Computed values

* unsupported 12-cation-layer (001) slab cleaved from ferroelectric o-Hf0.5Zr0.5O2 (Pca21), polarization along c, alternating Hf and Zr planes, 1 F⁻ adsorbed on the positive surface and as many O replaced by F on the negative surface per 26 Å² cell: one-shot HSE06 on r2SCAN+rVV10 orbitals and geometries (remark: not checked against measurements) surface energy (mean of both faces, relative to the crystal and free HF and H2O at 0 K) 1.01 J/m², excess energy over the bulk monoclinic (P21/c) polymorph and free HF and H2O molecules at 0 K 206.3 meV per cation, parent-crystal ΔE vs. bulk monoclinic (P21/c) 66.7 meV per cation
* HF + GeH(GeH3)2(SiH3) → GeHF(GeH3)(SiH3) + GeH4 (in water), 1 M undissociated species in pure water, implicit solvent only: r2SCAN-D4/SMD//B3LYP-D4 (remark: checked against only a few measurements; the continuum hydrates HF too weakly) ΔG of reaction (25 °C) -12.9 kJ/mol
* amorphous In-Ga-Zn oxide (In:Ga:Zn = 1:2:1), O atom (bonded to 2 Ga and 1 Zn; 3.67 Å from the defect) at interstitial H (charge +1; as a hydroxyl; nearest metals Ga at 2.5 Å, Ga at 2.5 Å, In at 2.6 Å, Ga at 2.9 Å and Ga at 3.3 Å): r2SCAN meta-GGA (remark: such values missed their lab check; a learned potential made the glass) C_Q(¹⁷O) 4.92 MHz, η (EFG) 0.60
* a single Cu adatom on α-cristobalite SiO2(101) with 4.9 Cl per nm², unreacted with the surface: HSE06+D3(BJ)//r2SCAN+rVV10 (remark: the same calculation in r2SCAN+rVV10 missed its lab check) energy required to remove the adatom from the surface to vacuum as a free atom 0.28 eV
* Si vacancy near the interface of SiO2 on Si(001) under 1.5% biaxial tension, distance to interface 1: 2.1 Å, within Si, site coordination: 4 Si, Fermi level: Si VBM, reference phase: Si: HSE06 hybrid DFT (remark: one site in one model; a lower state of another sort isn't counted; not checked against measurements) E_f (q = -1) 3.17 eV
* Ti(CH3CH(CH3)O)(CH3C(CH3)O) adsorbed on Al-terminated Al3Ti(110): r2SCAN+rVV10//rev-vdW-DF2 (remark: the same calculation in rev-vdW-DF2 missed its lab check; may include the slab's own magnetism; the program warned about an electronic state) formation energy ΔE_f with respect to solid titanium and gaseous CH4, H2O and H2 1.61 eV
* reaction MoH2Cp2* + H* → MoH2(Cp)* + CpH* on Si-terminated hexagonal MoSi2(10-11): rev-vdW-DF2 (remark: DFT didn't follow the whole path) Mo-C bond length in the transition state (breaking bond) 2.45 Å, transition-state C–H distance for the bond being formed 1.53 Å, imaginary frequency of the transition state (magnitude, rigid slab) 1039 cm⁻¹, net adsorbate charge at the transition state from Bader analysis -0.38 e, zero-point vibrational energy correction to the forward reaction barrier -0.11 eV
* MgO [Fm-3m, cubic], cleavage on the (311) plane, split across an interplanar gap of 0.63 Å, exposing oxygen on one face and magnesium on the opposite face: r2SCAN meta-GGA (remark: not checked against measurements; may depend on the slab's thickness) relaxed W_sep (1×1 cell, total for the two surfaces) 7.18 J/m², rigid decohesion energy (sum over both surfaces, no relaxation) 8.10 J/m², rigid decohesion energy per bond crossing the cleavage plane 1.47 eV
* Σ = 5 (210)/[001] symmetric tilt grain boundary of FCC Rh: r2SCAN + Landauer transport (remark: this method missed its lab check; may not be converged) AR 0.309 fΩ m², average probability of electron reflection 42.2 %, areal Landauer conductance 1.362 ×10¹⁵ S/m²
* AsI3(s), 2 formula units per primitive cell of the R-3 molecular crystal: rev-vdW-DF2 (remark: this method missed its lab check on differences between like compounds; the crystal's bond lengths may be wrong, to judge by measurements) zero-point energy contribution to the sublimation enthalpy -1.0 kJ/mol
* O3 adsorbed on the amorphous InGaZnO4 surface carrying 6.9 OH per square nanometre, intact molecule, surface coverage 0.86 nm^-2: r2SCAN+rVV10 (remark: one small patch, and a learned potential made the glass; the surface is metastable, as it has a lower form; a bond of the surface opens) distortion energy of the surface on adsorption 2.72 eV, adsorbate distortion energy 0.95 eV, interaction energy between the distorted adsorbate and distorted surface -4.52 eV, nonlocal dispersion contribution to the adsorption energy -0.23 eV, zero-point energy change upon adsorption (ΔZPE) 0.05 eV, highest adsorbate harmonic frequency 940 cm⁻¹
* Al4Ca [I4/mmm, tetragonal], off-center Cl on Al's site, Al 4e site: r2SCAN + defect scattering theory (remark: not checked against measurements; a host atom left its site as it relaxed) orientationally averaged specific residual resistivity (dilute limit) 30.5 μΩ cm per at.%, a-axis residual resistivity per atomic percent in the dilute limit 14.7 μΩ cm per at.%, specific residual resistivity along the c axis (dilute limit) 62.0 μΩ cm per at.%
* 4H-SiC, Ta_{i} center, total magnetic moment 1 μB for q = +2 and 0 μB for q = +1: DD-r2SCAN ΔQ in the one-dimensional configuration coordinate diagram (+2/+1) 1.33 amu^½ Å, peak atomic displacement for the +2/+1 charge-state pair 0.09 Å
* monoclinic HfO2 [P21/c, monoclinic], Ti_{i} center, charge -1, spin 1/2, about C1 symmetry, nucleus: O with 4 Hf at 2.10 to 2.25 Å, 3.24 Å from the atom with the most spin: PBEsol on HSE06 geometries ¹⁷O isotropic hyperfine coupling constant -14.4 MHz, anisotropic part b of the ¹⁷O hyperfine interaction (A∥ = a_iso + 2b) -3.60 MHz, ¹⁷O quadrupole coupling constant -0.90 MHz, net unpaired spin inside the atomic Voronoi polyhedron 0.050 electrons
* isolated system of one neutral molybdenum atom and one neutral silver atom, lowest state found, referenced to the free atoms: scalar-relativistic r2SCAN (remark: not checked against measurements) interaction energy ΔE_int at 0.7 Å 960.9 eV, interaction energy ΔE_int at 0.8 Å 561.0 eV, interaction energy ΔE_int at 0.9 Å 334.2 eV, interaction energy ΔE_int at 1 Å 205.6 eV, interaction energy ΔE_int at 1.1 Å 130.1 eV, interaction energy ΔE_int at 1.2 Å 84.03 eV
* amorphous In-Ga-O with In:Ga = 1:1, Ga atom (neighbours O at 1.82, 1.88, 1.94, 2.00 and 2.01 Å; nearest metal Ga at 2.99 Å; 2.38 Å from the defect) at interstitial H (charge +1; as a hydroxyl; nearest metals Ga at 2.4 Å, Ga at 2.5 Å, In at 2.5 Å, In at 2.6 Å and Ga at 3.1 Å): LAK on r2SCAN geometries (remark: such values missed their lab check; a learned potential made the glass) ⁷¹Ga quadrupolar coupling constant C_Q -17.8 MHz, η (EFG) 0.47